DFT-PBEsol gives the (010) surface plane of CsBr₃ (caesium tribromide) in Pnma (film 6.5 angstroms in thickness) an ionization potential of 6.10 eV.
vdW-DF-C09 gives a (110)-oriented Sc₅Pt₄Ga surface in P4/mmm (film 7.0 angstroms in thickness) (remark: doubtful: it includes the strain energy of another functional's geometry) a surface energy of 1.66 J/m².
HISS gives a (110)-oriented Co₂NiCu₂ surface in I4mm (film 6.9 angstroms in thickness) (remark: doubtful: the cells may be in different spin or electronic states, so their differences needn't come from the stated change) a density of states within about 0.2 eV of the Fermi level of 0.177 states/eV per atom, a spin polarisation near the Fermi level of -3.91 % and a largest spin moment on one atom of 1.957 μB.
SevenNet-0 (machine-learned potential) predicts that In2MnZr2S6 in C2/m (remark: not the ground state) has a lowest optical phonon at the zone centre (negative if imaginary) of -29.05 cm⁻¹.